Computed values

When Pt in place of one Si atom 0.4 Å below the Si-terminated ZrSi2(021) surface (axes c < a < b, Pt relaxes off the site) is calculated with rev-vdW-DF2 (remark: this method missed its lab check on pure metals), the substitutional energy of Pt at the Si site (μ_Pt and μ_Si from the pure solids) is -1.07 eV and the impurity segregation energy, E(this site) − E(same site type 5.3 Å deep) is -1.02 eV.
We ran transition-state theory on RPBE//r2SCAN+rVV10 on the reaction Si2H6(g) + H* → SiH3* + SiH4(g) (exchange with a surface group; the molecule's Si atom gives one of its own H atoms to the leaving group, and takes the surface's) at a surface Ge atom on (110) face of germanium capped with hydrogen atoms (surface cell area 1.36 nm²) (remark: not checked against measurements) and found that its base-10 logarithm of the per-site rate (s⁻¹, per free site) of barrier crossing from the gas at 1 Torr and 300 °C is -13.6, its base-10 logarithm of the per-site rate (s⁻¹, per free site) of barrier crossing from the gas at 1 Torr and 400 °C is -11.1 and its base-10 logarithm of the per-site rate (s⁻¹, per free site) of barrier crossing from the gas at 1 Torr and 500 °C is -9.3.
When the reaction Ru(CO)3(tmm·H)* + H2 → RuH(CO)3* + tmm·H2 on methylated amorphous SiO2 (a model of SiOCH), with 2.8 Si-CH3 and 1.4 OH per nm², carrying the product of O-H* + Ru(tmm)(CO)3 → O-Ru(CO)3(tmm·H)* (surface cell area 1.45 nm², p = 10 Pa) is calculated with transition-state theory on optB88-vdW//r2SCAN+rVV10 (remark: not checked against measurements; one patch of a glass that a learned potential made; the precursor's own reaction is doubtful; the slab may have a lower form), the log10 of the net rate per site in s⁻¹ at 150 °C, ignoring competing reactions is -10.8, the log10 of the net rate per site in s⁻¹ at 250 °C, ignoring competing reactions is -8.2, the log10 of the net rate per site in s⁻¹ at 350 °C, ignoring competing reactions is -6.4 and the log10 of the net rate per site in s⁻¹ at 450 °C, ignoring competing reactions is -5.1.
When the gas-phase reaction BiF → Bi + F is calculated with a collision-limit estimate on ωB97M-V//PBE0-D3(BJ) (remark: not checked against measurements; spin-orbit coupling is treated only roughly), the upper limit of log10 k∞ (k∞ in s⁻¹) at 200 °C is -26.7, the upper limit of log10 k∞ (k∞ in s⁻¹) at 300 °C is -19.3 and the upper limit of log10 k∞ (k∞ in s⁻¹) at 400 °C is -14.2.